| crystal | space group | system | method | remark | result | experiment |
|---|---|---|---|---|---|---|
| ordered In0.5Al0.5N | No. 156 | Zn atom occupying an In lattice site (site 2 of 3), 16.7% Zn substitution | vdW-DF | - | computed gap between filled and empty levels 0.000 eV | - |
| wurtzite AlN | No. 186 | (10-10) surface, t_film = 8.1 Å | GGA-PBE | doubtful: it includes the strain energy of another functional's geometry | surface energy 2.17 J/m2 | - |
| Pb2SeTe | R-3m | (11-20) surface, 6.6 Å film | DFT-LDA | - | surface energy 0.62 J/m2 | - |
| As2Se3 | No. 12 | - | PBE+D3(BJ) | - | hole mass (harmonic mean over directions) 0.255 m_e | - |
| ordered GaP0.5As0.5 | No. 156 | (11-20) surface, t_film = 5.9 Å | revPBE | - | computed smallest direct gap 1.429 eV | GaP0.5As0.5 (alloy, F-43m): smallest direct gap 2.04 eV (polycrystal, 1e+17 carriers per cm³, 300 K, electroreflectance) |
| CuSn4AuBi4 | C2 | - | PET-OMAD-S (machine-learned potential) | without LO-TO splitting | highest zone-center phonon frequency 137 cm-1 | - |
| N3NbTa2 | No. 174 | neutral Nb-on-Ta antisite defect (6-fold site), 36-atom cell, chemical potentials of the pure elements | revPBE | doubtful: it includes the strain energy of another functional's geometry | formation energy 0.04 eV | - |
| ordered In0.5Ga0.5P0.75As0.25 | No. 160 | Pb atom occupying an In lattice site (next to 4 P), 1 of 8 replaced | GGA-PBEsol | doubtful | substitution energy 1.50 eV | - |
| wurtzite InN | P63mc | Zr substituting for In, 1 in 18 | GGA-PBE | doubtful: it includes the strain energy of another functional's geometry | substitution energy -3.52 eV | - |
| ordered Ba0.5Sr0.5O2 | No. 31 | (100) surface, t_film = 5.1 Å | GGA-PBEsol | - | mean distance to the nearest neighbour 1.841 Å; distance between the film's outermost nuclei 2.579 Å; shortest distance between two atoms 1.492 Å | - |
| PtS2Se2Sn | No. 164 | neutral S self-interstitial, cell size N_atoms = 24 | DFT-LDA | - | density of states within about 0.4 eV of the Fermi level 0.151 states/eV per atom | - |
| cubic Laves phase HfV2 | - | neutral vacant Hf site, cell size N_atoms = 24 | r²SCAN | - | density of states within about 0.4 eV of the Fermi level 1.379 states/eV per atom | - |